Computed values

Formula & Case & Method & Remark & Segregation energy of the defect from the CuAl2 lattice interior (negative = trapped at the boundary) [eV] \\
\hline
diffusion of the pair of substitutional Si and a vacancy on Al sites along the (101)[010] symmetric tilt grain boundary in θ-CuAl2 & - & DFT (PBEsol) & not checked against measurements; a lower structure of the clean boundary exists & -0.58 \\
diffusion of the interstitial H along the coincidence interface of Al-terminated θ-CuAl2(001) with N-terminated WC-type TaN(0001) & matched at 3:15 surface cells, rotated by 15°, TaN strained by 0.1% and -3.7% & DFT (PBEsol) & the same calculation in r2SCAN missed its lab check; an idealized interface & -0.52 \\
diffusion of the pair of substitutional S and a vacancy on Al sites along the coincidence interface of Al-terminated θ-CuAl2(001) with TiN(001) & 1:4 surface unit cells, twist angle 0°, in-plane strain in TiN of 0.3% and 0.3% & DFT (PBEsol) & the same calculation in r2SCAN missed its lab check; an idealized interface & -0.53 \\
diffusion of the interstitial N along the coincidence interface of Al-terminated θ-CuAl2(001) with two sheets of graphene & matched at 3:20 surface cells, rotated by 15°, graphene strained by 3.5% and -0.4% & RPBE+D4 & the same calculation in r2SCAN missed its lab check; an idealized interface; its electronic state is unsure; its dispersion energy is unsure & 0.04 \\